Task: estimate the r²SCAN+rVV10 result for interstitial N at the coincidence interface of Al-terminated θ-CuAl2(001) with two sheets of graphene (one solute atom per 1.08 nm², matched at 3:20 surface cells, rotated by 15°, graphene strained by 3.5% and -0.4%) (remark: not checked against measurements; an idealized interface, with no sites tried inside the graphene; may not be fully relaxed).
Answer: interstitial-solute segregation energy to the CuAl2 fracture surface from bulk CuAl2 (negative for favorable segregation) -0.05 eV